* TlPd2F5 (Imma): r2SCAN meta-GGA electric field gradient Vzz at Tl 4.63 ×10²¹ V/m², asymmetry parameter of the electric field gradient at Tl 0.95
* Al2Br8CsIn (R-3): r²SCAN+rVV10 electric field gradient Vzz at Cs -3.27 ×10²¹ V/m², asymmetry parameter of the electric field gradient at Cs 0.00, Cs quadrupolar coupling magnitude 0.271 MHz, position of the highest-frequency peak in the cesium NQR spectrum 0.058 MHz, electric field gradient Vzz at In -0.012 ×10²¹ V/m², asymmetry parameter of the electric field gradient at In 0.00
* Cs2H6NaV (P-3m1): r2SCAN meta-GGA electric field gradient Vzz at H 0.50 ×10²¹ V/m², asymmetry parameter of the electric field gradient at H 0.03, H quadrupolar coupling magnitude 0.034 MHz, position of the highest-frequency peak in the hydrogen NQR spectrum 0.026 MHz
* GeSe5Sr2Te (Cmc21): r²SCAN+rVV10 electric field gradient Vzz at Ge 5.99 ×10²¹ V/m², asymmetry parameter of the electric field gradient at Ge 0.70, Ge quadrupolar coupling magnitude 28.4 MHz, position of the highest-frequency peak in the germanium NQR spectrum 4.53 MHz, electric field gradient Vzz at Te -58.7 ×10²¹ V/m², asymmetry parameter of the electric field gradient at Te 0.07